1. amorphous InGaZnO4 (cooled at 3 K/ps), O atom (neighbours In at 2.29 Å (which has 6 O), Zn at 2.29 Å (4 O), In at 2.29 Å (5 O), In at 2.32 Å (5 O), In at 2.34 Å (6 O); 2.82 Å from the defect) at an O vacancy (charge +1; the missing O was bonded to 2 In and 1 Ga; nearest metals In at 2.0 Å, Ga at 2.0 Å, In at 2.1 Å, Ga at 3.3 Å and Zn at 3.5 Å): HSE06 on r2SCAN geometries (remark: a learned potential made the glass; it may ionize in a larger cell; this form is never the stable one in HSE06) atomic s spin population ρs in the PAW sphere 0.012 electrons, atomic p spin population (PAW sphere) 0.081 electrons
2. amorphous Ga-Zn-O with Ga:Zn = 5:1, Ga atom (neighbours O at 1.84, 1.86, 1.86 and 1.97 Å; nearest metal Ga at 2.85 Å; 4.83 Å from the defect) at an O vacancy (charge +1; the missing O was bonded to 3 Ga; nearest metals Ga at 1.8 Å, Ga at 2.1 Å, Ga at 2.6 Å, Ga at 3.1 Å and Ga at 3.1 Å): DFT (r2SCAN) (remark: a learned potential made the glass; this form is never the stable one in HSE06) atomic s spin population ρs in the PAW sphere 0.001 electrons, atomic p spin population (PAW sphere) 0.001 electrons, nd↑ − nd↓ in the atom's PAW sphere 0.001 electrons
3. amorphous In-Ga-O with In:Ga = 1:2, In atom (neighbours O at 2.07, 2.09, 2.10 and 2.14 Å; H at 1.93 Å; nearest metal Ga at 3.22 Å; 1.93 Å from the defect) at an O vacancy holding one H (charge 0; as H on metal; the missing O was bonded to 2 In and 1 Ga; nearest metals In at 1.8 Å, Ga at 1.9 Å, In at 2.4 Å, Ga at 3.2 Å and Ga at 3.3 Å): LAK on r2SCAN geometries (remark: a learned potential made the glass; it may ionize in a larger cell; this form is never the stable one in HSE06) atomic s spin population ρs in the PAW sphere 0.034 electrons, atomic p spin population (PAW sphere) 0.030 electrons, nd↑ − nd↓ in the atom's PAW sphere 0.009 electrons
4. amorphous In-Ga-Zn-O (In:Ga:Zn = 10:1:1), O atom (neighbours In at 2.11 Å (which has 4 O), In at 2.14 Å (6 O), In at 2.20 Å (5 O), In at 2.21 Å (6 O); 2.64 Å from the defect) at an O vacancy (charge +1; the missing O was bonded to 4 In; nearest metals In at 2.2 Å, In at 2.2 Å, In at 2.3 Å, In at 2.3 Å and In at 3.4 Å): HSE06 on r2SCAN geometries (remark: a learned potential made the glass; it may ionize in a larger cell; this form is never the stable one in HSE06) atomic s spin population ρs in the PAW sphere 0.008 electrons, atomic p spin population (PAW sphere) 0.038 electrons